DFT results

Q: What does PET-OMat-S (machine-learned potential) give for a Zn atom occupying an In lattice site (next to 1 In and 3 Te) in hexagonal ordered InTe0.5Se0.5 (space group #187) (1-in-16 replacement) (remark: doubtful: it includes the strain energy of another functional's geometry)?
A: The energy of substitution is 0.41 eV.

Task: estimate the HSE06 hybrid DFT result for a Ta atom occupying a Hf lattice site (next to 5 Hf, 4 Rh and 4 Zr) in tetragonal ordered Hf1.5Zr0.5Rh (space group #99) (1-in-12 replacement).
Answer: energy of substitution 0.39 eV